SiF4 on the Si-precovered (7.3 atoms nm⁻²), Si-terminated tetragonal MoSi2(112) surface, surface cell area 1.24 nm² by RPBE//rev-vdW-DF2 (remark: the same calculation in rev-vdW-DF2 missed its lab check on clean surfaces; the search may have missed a lower arrangement of the layer) -> adsorption energy E_ads (negative = bound) 0.11 eV, adsorption energy relative to that on the clean surface (positive = destabilized) 0.04 eV
α-Al2O3 in R-3c, interstitial O next to interstitial O, charge -1, spin 1/2, about C1 symmetry by r2SCAN on HSE06 geometries (remark: this charge is never the stable one) -> net unpaired spin on all aluminum atoms combined -0.01 electrons, net unpaired spin on all oxygen atoms combined 1.01 electrons